PET-OMAD-S (machine-learned potential) predicts that ordered Ge0.8Sn0.2Se0.6Te0.4 in R3m, no. 160 has a shear modulus (Hill average) of 23.16 GPa, a Young's modulus (Hill average) of 58.69 GPa, an elastic constant C11 of 89.26 GPa, an elastic constant C12 of 25.59 GPa, an elastic constant C13 of 30.47 GPa and an elastic constant C33 of 44.88 GPa.
r2SCAN predicts that ordered MgS0.5Te0.5 in I-42d, no. 122 has a shear modulus (Hill average) of 17.23 GPa, a Young's modulus (Hill average) of 46.16 GPa, an elastic constant C11 of 61.11 GPa, an elastic constant C12 of 41.48 GPa and an elastic constant C13 of 41.66 GPa.
PET-OMAD-S (machine-learned potential) predicts that Sc3ZrO in Pm-3m, no. 221 has a shear modulus (Hill average) of 31.64 GPa, a Young's modulus (Hill average) of 84.52 GPa, an elastic constant C11 of 103.0 GPa, an elastic constant C12 of 77.19 GPa, an elastic constant C44 of 56.69 GPa and a Poisson's ratio (Hill average) of 0.336.
PET-MAD-S 1.6 (machine-learned potential) predicts that Hf4RhAg in P4/mmm, no. 123 has a shear modulus (Hill average) of 49.95 GPa, a Young's modulus (Hill average) of 131.6 GPa, an elastic constant C11 of 170.4 GPa, an elastic constant C12 of 84.69 GPa, an elastic constant C13 of 104.2 GPa and an elastic constant C33 of 155.8 GPa.
PBEsol+D3(BJ) predicts that CsIF6 in R-3m, no. 166 has a shear modulus (Hill average) of 6.56 GPa, a Young's modulus (Hill average) of 17.36 GPa, an elastic constant C11 of 31.72 GPa, an elastic constant C12 of 13.26 GPa and an elastic constant C13 of 9.46 GPa.
PET-OMat-S (machine-learned potential) gives PdNiSn4 in P4/mmm, no. 123 a shear modulus (Hill average) of 9.82 GPa, a Young's modulus (Hill average) of 28.23 GPa, an elastic constant C11 of 85.20 GPa, an elastic constant C12 of 74.61 GPa, an elastic constant C13 of 62.69 GPa and an elastic constant C33 of 96.77 GPa.
PBEsol predicts that KAg2BiCl6 in R-3, no. 148 has a shear modulus (Hill average) of 5.49 GPa, a Young's modulus (Hill average) of 14.66 GPa, an elastic constant C11 of 27.75 GPa, an elastic constant C12 of 14.45 GPa, an elastic constant C13 of 9.67 GPa and an elastic constant C33 of 16.96 GPa.
PBEsol predicts that InGaAlPTe3 in Cm, no. 8 has a shear modulus (Hill average) of 22.38 GPa, a Young's modulus (Hill average) of 56.70 GPa, a highest zone-centre vibration of the computed cell of 377.8 cm⁻¹, an energy of mixing from Ga2AlPTe3 and In2AlPTe3 in the Cm structure of 0.167 meV/atom, a Poisson's ratio (Hill average) of 0.267 and a longitudinal speed of sound in a polycrystal of 3.690 km/s.